| crystal | symmetry | case | method | remark | result | measured |
|---|---|---|---|---|---|---|
| copper monoiodide (CuI) | P-3m1, no. 164 | 2D sheet, 1 ML | HISS+SOC | - | calculated smallest direct gap 3.548 eV; hole mass (harmonic mean over directions) 0.394 m_e | bulk CuI (sphalerite, F-43m): band gap 2.95 eV (298 K, direct) |
| (100)-oriented In3Ti surface | I4/mmm, no. 139 | 6.2 Å slab | r2SCAN | - | work function 4.26 eV | - |
| BaCoNiP2 | - | thin (100)-oriented layer, ca. 8 Å thick, outermost barium exchanged for strontium | PBEsol | - | work function 3.95 eV | - |
| Al6CuTi7 | P2/m, no. 10 | V(Ti)⁰ defect (site 2 of 4), 28-atom simulation cell, with respect to the elemental phases | HSE06 | doubtful: it includes the strain energy of another functional's geometry | formation energy 2.03 eV | - |
| (110)-oriented NiRuSn2Ta2 surface | I-42d, no. 122 | 4.3 Å slab | HSE06 | doubtful | ionization potential 4.44 eV | - |
| Ge2La2N2PdPt | P-4m2, no. 115 | - | r2SCAN | - | density of states within about 0.4 eV of the Fermi level 0.360 states/eV per atom; energy of mixing from LaPdGeN and LaPtGeN in the P4/nmm structure -5.949 meV/atom | - |
| In3Se4 | R-3m | sheet, 1 layer | LDA | - | density of states within about 0.2 eV of the Fermi level 0.174 states/eV per atom | - |
| (11-20)-oriented AsBaO6V surface | P312, no. 149 | 10.0 Å slab | WC | doubtful: it includes the strain energy of another functional's geometry | surface energy 0.34 J/m2 | - |
| CNb4O8Sr2Ta | Fmm2, no. 42 | middle impurity pair | optB88-vdW | doubtful: it includes the strain energy of another functional's geometry | interaction energy of the pair (negative for attraction) -0.190 eV | - |
| Ta2W3 | - | (001) film, about 8 Å thick ({100} on the underlying cubic axes), with Mo for the outermost W | LDA+SOC | - | work function 4.18 eV | - |
| Se6SnTaZr | Cm, no. 8 | 2D sheet, number of layers: 2 | rVV10 | - | density of states within about 0.2 eV of the Fermi level 0.299 states/eV per atom | - |
| MnMoP2 | P63/mmc, no. 194 | V(Mo)⁰ defect, 32-atom supercell | PBEsol | - | density of states within about 0.4 eV of the Fermi level 0.595 states/eV per atom; spin polarisation near the Fermi level -12.54 %; net spin moment of the cell 10.8 μB; largest spin moment on one atom 1.571 μB | - |
| As2In4NP | Pmm2, no. 25 | P(As)⁰ defect, 32-atom simulation cell, with respect to the elemental phases | PBEsol | - | formation energy -0.11 eV | - |
| N4Nb2WZr | P3m1, no. 156 | - | r2SCAN | - | formation energy -1.12 eV/atom | - |
| AlCaHSi | P3m1, no. 156 | - | r2SCAN | - | calculated band gap 0.64 eV | - |
| Pb3S2Te | P-1, no. 2 | - | r2SCAN | - | lattice constant a 4.353 Å; lattice constant b 7.505 Å; lattice constant c 11.55 Å | - |
| NiCu4 | I4/mmm | (101) surface, 5.0 Å film | EAM (force field) | - | surface energy 2.40 J/m2 | - |
| (100)-oriented Fe2PtTa surface | I-4m2, no. 119 | 5.6 Å slab | optB88-vdW | - | magnetic moment 1.06 μB/atom | - |
| CoEu2O14S2Te2 | P-1, no. 2 | Cl(O) defect (site 7 of 7), substitution level 1/28 | PBEsol | - | calculated widest gap near the Fermi level 0.431 eV; calculated gap between filled and empty levels 0.000 eV | - |
| (010)-oriented BiGaO3 surface | Pmc21, no. 26 | 5.9 Å slab | r2SCAN+rVV10 | - | ionization potential 5.39 eV | - |
| vanadium(IV) oxybromide (VOBr2) | Immm, no. 71 | 2D sheet, 1 ML | r2SCAN+rVV10 | - | cleavage energy 0.26 J/m2 | - |
| beta-sulfur(VI) oxide | - | Pt(S) defect, 12.5% Pt substitution | mTASK | - | calculated gap between filled and empty levels 1.415 eV | - |
| N2SeTh2 | P-3m1, no. 164 | Te(Se) defect, substitution level 1/6 | DD-RSH-CAM | - | calculated widest gap near the Fermi level 2.542 eV; calculated gap between filled and empty levels 2.542 eV | - |
| (11-20)-oriented AuC2SbTi4 surface | P-6m2, no. 187 | 7.8 Å slab | PET-OMat-S (machine-learned potential) | - | surface energy 1.70 J/m2 | - |
| thallium(III) oxychloride (TlOCl) | Pmmn, no. 59 | - | HSEsol | - | calculated smallest direct gap 2.295 eV | - |
| Co2Y2Zn | Immm, no. 71 | Pt(Co) defect, substitution level 1/12 | PET-OMat-S (machine-learned potential) | - | substitution energy -1.91 eV | - |
| AgC2Na | P4/mmm, no. 123 | - | HSEsol | - | shear modulus (Hill average) 20.61 GPa; Young's modulus (Hill average) 53.07 GPa; Poisson's ratio (Hill average) 0.287 | - |
| HfIr2Zn | Fm-3m, no. 225 | Li(Zn) defect, substitution level 1/8 | rev-vdW-DF2 | doubtful: it includes the strain energy of another functional's geometry | substitution energy 0.13 eV | - |
| BaPdGeSi2 | I4mm | neutral Pd vacancy, 45-atom cell, from the pure elements | r2SCAN | - | formation energy 2.81 eV | - |
| Mg2Cd4Se5Te | P1 | I substituting for Se (site 5 of 5), 1 in 20 | MACE-MPA-0 (machine-learned potential) | - | substitution energy 0.75 eV | - |
| Mn3MoTi2 | P4/mmm, no. 123 | - | PBEsol | - | transverse speed of sound in a polycrystal 3.481 km/s; elastic Debye temperature 496.5 K | - |
| CrF4Ga | C2/c, no. 15 | Sn(Ga) defect, substitution level 1/6 | r2SCAN | - | lattice constant a 12.51 Å; lattice constant b 4.931 Å; lattice constant c 5.467 Å; mean distance from the doped site to its 4 nearest neighbours 2.266 Å; change in volume per atom 1.008 % | - |